Formula & Case & Functional & d(C_ads–Mo_surf), shortest [angstrom] & d(H_ads–Mo_surf), shortest [angstrom] & d$_{max}$(C-H) within the adsorbate [angstrom] \\
\hline
CH2 adsorbed on Mo(110) precovered with 2.3 (Cp) per nm² & 1.75 nm² cell & rev-vdW-DF2 & 2.18 & 1.98 & 1.17 \\